First-principles data

rutile GeO2 [P42/mnm], B on Ge's site, in the growth that favours it most, with chemical potentials relative to the elements of -4.7 eV for B and -3.25 eV for Ge by r²SCAN with HSE06 band edges + a polaron self-interaction correction (remark: not checked against measurements) -> formation energy at the VBM for charge state 0 3.85 eV
amorphous In-Ga-Zn-O (In:Ga:Zn = 1:3:2), In atom (bonded to 5 O; to 6 O without the defect; 2.04 Å from the defect) at an O vacancy (charge 0; the missing O was bonded to 2 In and 1 Ga; nearest metals In at 1.6 Å, Ga at 1.9 Å, In at 2.0 Å, Ga at 3.2 Å and Ga at 3.2 Å) by DFT (r2SCAN) (remark: not checked against measurements; a learned potential made the glass; with the core hole its sign may differ) -> In 1s binding energy shift without final-state effects, relative to the In average in the defect-free film 0.71 eV, In 1s binding energy shift in the initial-state approximation, relative to the same atom without the defect 0.51 eV
[MoO2(C4H4O6)(OH)(H2O)]⁻ in aqueous solution, distorted octahedral, singlet, ligand bound by 1 alcohol O and 1 carboxyl O, protonated at alcohol O and carboxyl O; ligand, in any protonation state: L-tartrate by B3LYP-D4/C-PCM with no outer waters -> bond length from Mo to the ligand's alcohol O 1.955 Å, Mo–O(carboxyl) distance 2.240 Å, molybdenum–oxo bond distance 1.714 Å, Mo–OH distance 1.928 Å, length of the Mo–O(aqua) bond 2.426 Å
aqueous cleavage of the Si-Ge bond of Si(OSiH3)(GeH3)2-GeH3 (a cluster model of SiGe under its native oxide) by water, 3 further explicit waters, in pure water, direct path with no adduct by r²SCAN-D4/SMD//B3LYP-D4 (remark: this method missed its lab check; ωB97M-V's barriers for Ge and SiGe are far above those from measured etch rates) -> overall free-energy barrier ΔG‡ (25 °C, largest climb from the reactants or any earlier minimum) 78.8 kJ mol⁻¹, log10 of the pseudo-first-order Eyring rate constant per bond in s⁻¹ at 25 °C in pure water -1.0
ferroelectric LiNbO3 [#161], Mo atom occupying a Nb lattice site (MoNb) by r²SCAN with HSE06 band edges (remark: less sure for a partly filled d or f shell; a charge may not be stable; the host's gap is unsure) -> (+/0) donor level above the valence band 3.73 eV, (+/0) donor level below the conduction band 1.30 eV, (0/-) acceptor level above the valence band 3.90 eV, (0/-) acceptor level below the conduction band 1.13 eV, (-/2-) double acceptor level above the valence band 4.05 eV, (-/2-) double acceptor level below the conduction band 0.98 eV
α-quartz SiO2 [#154], F-Al pair (F_i–Al_Si), charge +1, spin 1/2, about C1 symmetry, nucleus: O with 1 Si at 1.66 Å and 1 Al at 1.74 Å, with the most spin by hybrid DFT (HSE06) (remark: a lower, rearranged state exists; HSE06, which gave the structure, may spread the hole too far; the sign means little, as η is near 1) -> ¹⁷O quadrupole coupling constant -8.26 MHz, asymmetry parameter of the electric-field-gradient (EFG) tensor 0.95
α-PbO2-type (TiO2)_16 cell with 2 × Dy_Ti and 1 × V_O, lowest arrangement found, stress-free by DFT (PBEsol) (remark: the same calculation in r2SCAN+rVV10 missed its lab check; the rutile cell is partly reconstructed; the rutile cell can't hold a distortion that may lower it; the α-PbO2-type cell is partly reconstructed; these methods wrongly put other TiO2 phases below rutile; the α-PbO2-type cell's phonons weren't tested) -> E_rel (rutile reference) -46.1 meV per formula unit
HfO2/SiO2 on Si0.75Ge0.25(001) strained to Si, model's 6 O atoms bonded to one Hf and one Si in the amorphous SiO2 on the channel's lower face in a stack by PBEsol on HSE06 geometries (remark: atoms' shifts narrowly missed their lab check; one small model of the interface; the alloy is an ordered stand-in; includes this model's interface dipole) -> average initial-state O 1s BE shift vs. the mean BE inside a-SiO2 on the channel's top face -0.70 eV, lowest oxygen 1s binding-energy shift without final-state effects, measured from the mean line position inside the amorphous SiO2 on the channel's upper surface -0.81 eV, highest initial-state ΔEB(O 1s) relative to the mean EB inside the amorphous SiO2 layer on the upper side of the channel -0.53 eV
amorphous In-Ga-Zn-O (In:Ga:Zn = 1:2:1), O vacancy (charge +1; the missing O was bonded to 2 In, 1 Ga and 1 Zn; nearest metals Zn at 2.1 Å, In at 2.2 Å, In at 2.3 Å, Ga at 2.5 Å and In at 3.3 Å) by LAK on r²SCAN geometries (remark: not checked against measurements; a learned potential made the glass; this form is never the stable one in HSE06) -> overall ESR hyperfine broadening from In, Ga and H nuclei (standard deviation σ) 145.8 mT, standard deviation of the complete electron paramagnetic resonance line shape from hyperfine coupling to all indium, gallium and hydrogen nuclei but the single largest contributor 28.8 mT, spin participation number divided by the number of atoms in the cell (N ≈ 170) 0.072
the gas-phase dissociation BMe2I → BMeI + CH3 by r²SCAN-D4//ωB97X-D3(BJ) (remark: not checked against measurements) -> BDE at 0 K 4.09 eV
a stack of Al2O3 on GaN(0001), interface 2, the N face, (000-1), of GaN against Al2O3 by TASK (remark: one small model of the interface; the same calculation in HSE06 missed its lab check) -> valence-band offset between GaN and amorphous Al2O3, positive when the GaN VBM is higher 1.27 eV, conduction-band discontinuity ΔEc, amorphous Al2O3 minus GaN 1.74 eV
one P-for-Al substitution 5.3 Å deep in Al3Ta(110) with Al termination by BEEF-vdW on rescaled rev-vdW-DF2 geometries (remark: the same calculation in rev-vdW-DF2 missed its lab check on pure metals) -> energy change on replacing one aluminum atom with phosphorus drawn from gaseous PH3 less 3/2 H2, the removed atom going to solid aluminum 0.65 eV